Calculated properties

## clean m-ZrO₂(1̄11), O atom (bonded to C, and to Zr of the surface; one of 2 alike) of intact adsorbed CO2, adsorbed at a surface density of 0.75 × 10¹⁴ per cm²
r2SCAN ΔSCF on r2SCAN+rVV10 geometries results
remark: not checked against measurements
E_B(O 1s) − E_B(O 1s, O bonded to C in CO₂ gas): -4.99 eV
initial-state component of the O 1s binding energy shift with respect to O bound to C in gaseous CO₂: -2.20 eV
screening contribution to the O 1s binding energy shift with respect to O bound to C in gaseous CO₂: -2.79 eV

## α-quartz SiO₂(0001) surface bearing 9.7 F/nm², after uptake of 4.2 HF/nm², removal of one surface atom as H2O(g), cell area 1.44 nm²
r2SCAN+rVV10 results
remark: not checked against measurements; a rebuilt layer, which a real surface needn't reach; an upper bound
minimum removal energy over the sites sampled, any ligands coming from the surface: 0.73 eV

## OH-terminated α-Al₂O₃(11̄02) with terminal and bridging OH densities of 4.1 and 4.1 nm⁻², respectively, surface Al atom (bonded to 5 O, and to Cl of the adsorbate; 1.7 Å below the adsorbate-free surface's top heavy atom; one of 2 alike) beside intact adsorbed HfCl4, adsorbed at a surface density of 0.82 × 10¹⁴ per cm²
r2SCAN ΔSCF on r2SCAN+rVV10 geometries results
remark: its lab check passed, but had no case like this; a bond of the surface opens
Al 2p3/2 binding energy shift relative to the substrate peak: 0.07 eV
initial-state component of the Al 2p3/2 binding energy shift with respect to the substrate line: 0.04 eV
final-state contribution to the Al 2p3/2 core-level shift relative to the substrate peak: 0.03 eV

## gaseous SiMe3(CF3), name: trimethyl(trifluoromethyl)silane
binary-encounter-Bethe (BEB) theory on G0W0 levels//ωB97X-D3(BJ) results
remark: not checked against measurements
total electron-impact ionization cross section Q_ion(100 eV): 16.9 Å²
total electron-impact ionization cross section Q_ion(200 eV): 14.1 Å²
total electron-impact ionization cross section Q_ion(500 eV): 8.60 Å²
total electron-impact ionization cross section Q_ion(1000 eV): 5.31 Å²